DFT results

gas-phase dissociative ionization e⁻ + HfF2(NMe2) → HfF2 + NMe2⁺ + 2 e⁻ by B2GP-PLYP-D3(BJ)//ωB97X-D3(BJ) (remark: not checked against measurements; the spin-orbit correction may lower a closed shell slightly too much; a ground state's spin is unsure; the ion is taken intact, though it has a lower isomer) => thermochemical threshold energy at 0 K 12.83 eV